DFT results

Within HSE06 hybrid DFT, orthorhombic Pt4AgTiCu4 (space group Pmmm) (at 5 GPa) is found to have a density of states within about 0.2 eV of the Fermi level of 0.306 states/eV per atom.
Within WC, orthorhombic Hf4PtZn (space group Cmmm) is found to have a density of states within about 0.2 eV of the Fermi level of 0.626 states/eV per atom.
Within rev-vdW-DF2, orthorhombic Pt2Pd2Cd (space group Immm) is found to have a density of states within about 0.2 eV of the Fermi level of 1.123 states/eV per atom.
alpha-Sn (+6.75% shear strain between [110] and [001]) was studied in DFT (PBEsol), where its density of states within about 0.2 eV of the Fermi level equals 0.089 states/eV per atom, its energy relative to the unstrained cell equals 12.60 meV/atom and its shear stress equals 1.825 GPa.
Within DFT (PBEsol), hexagonal TaNiP (space group P-6m2) is found to have a density of states within about 0.2 eV of the Fermi level of 0.166 states/eV per atom, a mean Fermi velocity of 3.517 10⁵ m/s, a shear modulus (Hill average) of 117.7 GPa, a Young's modulus (Hill average) of 304.4 GPa, an elastic constant C11 of 414.9 GPa and an elastic constant C12 of 220.3 GPa.
Within r²SCAN+SOC, rhombohedral Au5In (space group R32) is found to have a density of states within about 0.2 eV of the Fermi level of 0.297 states/eV per atom.
MgZr3N (space group Pmmm) was studied in DFT-LDA, where its density of states within about 0.2 eV of the Fermi level equals 0.592 states/eV per atom.
Within HSE06 hybrid DFT, B2 TiCo (space group Pm-3m) (+3% biaxial strain in the (110) plane, other dimensions held) (remark: doubtful) is found to have a density of states within about 0.2 eV of the Fermi level of 0.312 states/eV per atom, a spin polarisation near the Fermi level of 57.25 % and a largest spin moment on one atom of 1.778 μB.
Ta3Cr5 (space group P4/mmm) was studied in AM05, where its density of states within about 0.2 eV of the Fermi level equals 0.604 states/eV per atom.
HfZnNiAl (space group F-43m) was studied in r2SCAN meta-GGA, where its density of states within about 0.2 eV of the Fermi level equals 0.346 states/eV per atom, its mean Fermi velocity equals 6.464 10⁵ m/s, its Drude plasma energy (mean over directions) equals 5.294 eV and its resistivity times mean free path, ρλ (mean over directions) equals 12.23 10⁻¹⁶ Ω m².
Within DFT (PBEsol), trigonal TaV2SiC4 (space group P3m1) (-2% biaxial strain in the (10-10) plane) is found to have a density of states within about 0.2 eV of the Fermi level of 0.600 states/eV per atom, an energy relative to the unstrained cell of 10.66 meV/atom and a mean in-plane stress, positive in tension of -7.428 GPa.
trigonal ReFePd (space group P3m1) was studied in r²SCAN+SOC (remark: not the ground state; doubtful), where its density of states within about 0.2 eV of the Fermi level equals 0.916 states/eV per atom.
Within HSE06 hybrid DFT, tetragonal LaEuPo2 (space group P4/mmm) is found to have a density of states within about 0.2 eV of the Fermi level of 0.335 states/eV per atom, a spin polarisation near the Fermi level of 2.90 %, a shear modulus (Hill average) of 22.41 GPa, a Young's modulus (Hill average) of 57.11 GPa, an elastic constant C11 of 70.84 GPa and an elastic constant C12 of 46.81 GPa.
Within HSE06 hybrid DFT, cubic Rh2CuSi (space group Fm-3m) is found to have a density of states within about 0.2 eV of the Fermi level of 0.255 states/eV per atom and a mean Fermi velocity of 7.994 10⁵ m/s.
tetragonal Ca4CuZn (space group P4/mmm) was studied in MS2, where its density of states within about 0.2 eV of the Fermi level equals 0.927 states/eV per atom.
Within r2SCAN meta-GGA, CaAg2In (space group Fm-3m) is found to have a density of states within about 0.2 eV of the Fermi level of 0.411 states/eV per atom, a mean Fermi velocity of 8.335 10⁵ m/s, a Drude plasma energy (mean over directions) of 6.378 eV and a resistivity times mean free path, ρλ (mean over directions) of 11.53 10⁻¹⁶ Ω m².
Within r2SCAN meta-GGA, hexagonal ZrGa2 (space group P6/mmm) is found to have a density of states within about 0.2 eV of the Fermi level of 0.167 states/eV per atom.
Within r²SCAN+D3(BJ), 3R-NbS2 is found to have a density of states within about 0.2 eV of the Fermi level of 0.925 states/eV per atom and a mean Fermi velocity of 2.179 10⁵ m/s.
tetragonal Ti4IrAu (space group P4/mmm) (on the lattice of Ti4IrCu) was studied in DFT (PBEsol), where its density of states within about 0.2 eV of the Fermi level equals 0.490 states/eV per atom.
monoclinic V2MoTe6 (space group C2/m) (-2.25% uniaxial strain along [010], other dimensions held) was studied in r²SCAN+D3(BJ), where its density of states within about 0.2 eV of the Fermi level equals 0.375 states/eV per atom, its energy relative to the unstrained cell equals 5.017 meV/atom and its uniaxial stress, positive in tension equals -2.808 GPa.
Within HSE06 hybrid DFT, monoclinic Ca2HfZrSb4 (space group P2/m) is found to have a density of states within about 0.2 eV of the Fermi level of 0.142 states/eV per atom, a shear modulus (Hill average) of 33.92 GPa, a Young's modulus (Hill average) of 85.30 GPa, a Poisson's ratio (Hill average) of 0.257, a longitudinal speed of sound in a polycrystal of 4.092 km/s and a transverse speed of sound in a polycrystal of 2.339 km/s.
Within DFT (PBEsol), rhombohedral WCl3 (space group R-3c) (remark: doubtful: a missing or small moment may come from starting with too little spin, or none) is found to have a density of states within about 0.2 eV of the Fermi level of 0.771 states/eV per atom.
Ru2IrSi3 (space group P4/mmm) was studied in r²SCAN-L, where its density of states within about 0.2 eV of the Fermi level equals 0.537 states/eV per atom.
cubic ZrCu2Ga (space group Fm-3m) was studied in OFR2, where its density of states within about 0.2 eV of the Fermi level equals 0.293 states/eV per atom and its mean Fermi velocity equals 7.577 10⁵ m/s.
tetragonal SrRhSi (space group P4/nmm) (on the lattice of SrCoSi) was studied in rev-vdW-DF2, where its density of states within about 0.2 eV of the Fermi level equals 0.472 states/eV per atom.
Within HISS, A15 V3Ir (space group Pm-3n) (+2.25% shear strain between [001] and [110]) is found to have a density of states within about 0.2 eV of the Fermi level of 0.273 states/eV per atom, an energy relative to the unstrained cell of 2.583 meV/atom and a shear stress of 2.776 GPa.
Within HSE06 hybrid DFT, orthorhombic CdY3N (space group Pmmm) is found to have a density of states within about 0.2 eV of the Fermi level of 0.452 states/eV per atom, a shear modulus (Hill average) of 37.35 GPa, a Young's modulus (Hill average) of 94.38 GPa, a Poisson's ratio (Hill average) of 0.264, a longitudinal speed of sound in a polycrystal of 4.508 km/s and a transverse speed of sound in a polycrystal of 2.554 km/s.
Nb3In (space group Pm-3n) (at 6 GPa) was studied in DFT (PBEsol), where its density of states within about 0.2 eV of the Fermi level equals 1.492 states/eV per atom.
tetragonal NiPdSn (space group I4/mmm) was studied in DFT-LDA, where its density of states within about 0.2 eV of the Fermi level equals 0.671 states/eV per atom.
Within HSE06 hybrid DFT, hexagonal Y3PdZn3Si2 (space group P-62m) is found to have a density of states within about 0.2 eV of the Fermi level of 0.324 states/eV per atom.
Ta3N (space group P-6m2) was studied in DFT (PBEsol), where its density of states within about 0.2 eV of the Fermi level equals 0.721 states/eV per atom and its mean Fermi velocity equals 3.931 10⁵ m/s.
Within HSE06 hybrid DFT, trigonal TiZrTaSe6 (space group P3m1) is found to have a density of states within about 0.2 eV of the Fermi level of 0.290 states/eV per atom.